r2SCAN molecular dynamics gives one impact of a neutral 25 eV Ar atom on clean (110) surface of tungsten (incident along the normal, aimed at a point 0.1 Å from the highest W atom, on a line that passes 0.10 Å from W at the top and 1.48 Å from W 2.1 Å below the top, slab at 0 K, depths below the host's highest atom, negative above it) (remark: one trajectory, not a mean) a potential energy gain after 39.4 fs of 2.73 eV, a potential energy gain after 48 fs of 3.54 eV, a potential energy gain after 56.4 fs of 6.07 eV, a potential energy gain after 64.7 fs of 7.19 eV, a potential energy gain after 109.7 fs of 8.77 eV and a potential energy gain after 319.7 fs of 5.38 eV.
LAK + Landauer transport predicts that S substituting for Al at the Σ3 (112)[1-10] symmetric tilt grain boundary in CsCl-type RuAl (4.59 solute atoms per nm²) (remark: the same calculation in r2SCAN missed its lab check on pure metals' clean boundaries; may not be converged) has a ΔRA relative to the clean boundary of 0.286 fΩ m², a RA product of 0.983 fΩ m², a mean reflection coefficient for electrons of 57.3 % and a Landauer–Büttiker conductance per unit area of 0.5828 ×10¹⁵ S/m².
r²SCAN gives a Ga atom (bonded to 4 O; 2.80 Å from the defect) at interstitial H (charge -1; as a hydroxyl; nearest metals Ga at 2.4 Å, Zn at 2.5 Å, Zn at 2.5 Å, Ga at 2.8 Å and In at 3.0 Å) in amorphous In-Ga-Zn-O (In:Ga:Zn = 1:4:1) (remark: not checked against measurements; a learned potential made the glass; it may ionize in a larger cell; metals trap two of the electrons, and in HSE06 such forms are almost never as stable as charge +1; without the cell's charged background, about 0.2 eV higher per unit of positive charge; with the core hole its sign may differ) a Ga 1s binding energy shift without final-state effects, relative to the Ga average in the defect-free film of -0.12 eV and a Ga 1s BE shift (initial state only, same atom, defective minus pristine) of 0.16 eV.
r2SCAN+rVV10//rev-vdW-DF2 gives SiCl2F2 adsorbed on Si-terminated C54-TiSi2(111) (remark: the same calculation in rev-vdW-DF2 missed its lab check on binding energies) a ΔG_ads (harmonic approximation, 200 °C, 10 Pa) of 0.87 eV, a ΔG_ads (harmonic approximation, 300 °C, 10 Pa) of 1.11 eV and a ΔG_ads (harmonic approximation, 400 °C, 10 Pa) of 1.34 eV.
optB88-vdW//rev-vdW-DF2 predicts that the reaction SiHI* → SiH* + I* on Co/Si-terminated CoSi(100) (remark: the same calculation in rev-vdW-DF2 missed its lab check; a bond is so stretched that an adsorbate may be little more than its pieces) has a forward activation barrier from the adsorbed reactant of 0.18 eV.
r²SCAN gives a Ga atom (bonded to 5 O; 3.85 Å from the defect) at interstitial H (charge +1; as a hydroxyl; nearest metals Ga at 2.4 Å, Ga at 2.6 Å, Ga at 2.6 Å, Ga at 2.8 Å and Ga at 3.4 Å) in amorphous Ga-Zn oxide (Ga:Zn = 5:1) (remark: such values missed their lab check; a learned potential made the glass; includes a lasting rearrangement of the glass) a gallium-71 quadrupolar coupling C_Q of 25.9 MHz and a quadrupolar asymmetry of 0.27.
r²SCAN gives a Ga atom (bonded to 5 O; 3.92 Å from the defect) at an O vacancy holding two H (charge +2; as one H on metal and a hydroxyl; the missing O was bonded to 3 In and 1 Ga; nearest metals Ga at 1.9 Å, In at 2.3 Å, In at 2.4 Å, In at 2.6 Å and In at 3.5 Å) in InGaZnO₄ in a low-density amorphous state at 5.53 g/cm³ (remark: not checked against measurements; a learned potential made the glass; includes a lasting rearrangement of the glass; without the cell's charged background, about 0.2 eV higher per unit of positive charge; with the core hole its sign may differ) a Ga 1s binding energy shift without final-state effects, relative to the Ga average in the defect-free film of 0.08 eV and a Ga 1s BE shift (initial state only, same atom, defective minus pristine) of 0.00 eV.
r²SCAN gives Al(Ga)-Nᵢ in wurtzite GaN (P6₃mc) (charge -1, C1 symmetry, local vibrational mode: the 5th highest of 8, in a phonon gap) a squared amplitude of the normalized mass-weighted eigenvector on one N atom at a distance of 1.49 Å from the defect N of 0.24, a mode kinetic energy fraction on the defect Al of 0.19, a mode kinetic energy fraction on the defect N of 0.16, a fraction of the mode's kinetic energy on a nearby Ga atom (larger contribution of 2 such atoms) of 0.09, a mode kinetic energy fraction on the smaller contributor of 2 nearby Ga atoms of 0.07 and a mode kinetic energy fraction on N at 1.93 Å from the defect Al atom (higher value of 2 such neighbors) of 0.04.
PBE0-D3(BJ)//ωB97X-D3(BJ) gives the gas-phase dissociative electron attachment e⁻ + SbH2Ph → SbHPh + H⁻ (remark: not checked against measurements) an E_th (thermochemical, 0 K) of 2.03 eV.
HSE predicts that F(O)-Va(Si) in α-quartz SiO₂ (P3₂21) (in its lowest form at each charge) (remark: depends on the cell's size; not checked against measurements) has a linear pressure coefficient of ε(0/-1) − E_VBM of -16 meV/GPa and a pressure coefficient of the energy separation from the (0/-1) level up to the CBM of 121 meV/GPa.
HSE06 on r2SCAN geometries predicts that an O atom (bonded to 2 In and 1 Zn at 1.86 to 2.05 Å) in amorphous In-Ga-Zn-O (In:Ga:Zn = 4:2:3) (defect-free, quenched sample 6) (remark: such values missed their lab check; a learned potential made the glass) has a C_Q (e²qQ/h) of ¹⁷O of 5.73 MHz.
harmonic transition-state theory on rev-vdW-DF2 predicts that the reaction Mo(NH2)Cp2* → MoCp2(NH)* + H* on Mo/N-terminated β-Mo2N(001) (remark: this method missed its lab check on barriers) has a base-10 logarithm of the forward reaction rate constant in s⁻¹ at 200 °C of 2.9, a base-10 logarithm of the forward reaction rate constant in s⁻¹ at 300 °C of 4.7 and a base-10 logarithm of the forward reaction rate constant in s⁻¹ at 400 °C of 6.0.
r2SCAN+rVV10 predicts that the reaction aniline → C6H6N* + H* (by C-H scission) on bare Rh(111) (0.99 nm² cell) (remark: r2SCAN+rVV10's magnetism here may be an artefact) has a d_TS(C–H) of the bond cleaved in the reaction of 1.71 angstrom and a lower limit of the transition-state imaginary frequency of 829 cm^-1.
r2SCAN+rVV10 gives Ir lattice self-diffusion (remark: the same calculation in r2SCAN missed its lab check) a migration barrier of the Ir vacancy of 2.75 eV and a migration barrier of the Ir self-interstitial of 0.10 eV.
r²SCAN predicts that a Ga atom (bonded to 4 O; to 5 O without the defect; 3.83 Å from the defect) at interstitial H (charge -1; as a hydroxyl; nearest metals Zn at 2.5 Å, Zn at 2.5 Å, Zn at 2.6 Å, In at 2.7 Å and In at 2.7 Å) in amorphous In-Ga-Zn-O (In:Ga:Zn = 2:1:3) (remark: not checked against measurements; a learned potential made the glass; metals trap two of the electrons, and in HSE06 such forms are almost never as stable as charge +1; includes a lasting rearrangement of the glass; without the cell's charged background, about 0.2 eV higher per unit of positive charge; with the core hole its sign may differ) has a Ga 1s binding energy shift without final-state effects, relative to the Ga average in the defect-free film of -0.14 eV and a Ga 1s BE shift (initial state only, same atom, defective minus pristine) of -0.05 eV.
PBE0-D3(BJ) gives the gas-phase reaction GaCl3(NH2Me) → GaCl3 + MeNH2 (remark: this method missed its lab check) a BDE at 298 K of 145.8 kJ/mol and a ΔS_rxn at 298 K and 1 bar of 153 J/(mol K).